Simulation summary

- α-quartz SiO2 (P3221), S on O's site next to interstitial Na, in its lowest form at each charge: HSE06 (remark: the supercell may bias an open shell's anisotropy; not checked against measurements) change in formation energy at a hydrostatic volume change of -1.5% (charge 0) 124 meV, change in formation energy at a hydrostatic volume change of +1.5% (charge 0) -111 meV, change in formation energy at +2% biaxial strain in the (001) plane (charge 0) -262 meV, change in formation energy at -1% strain under uniaxial stress along [100] in the most favourable orientation (charge 0) 46 meV, change in formation energy at +1% strain under uniaxial stress along [100] in the most favourable orientation (charge 0) -125 meV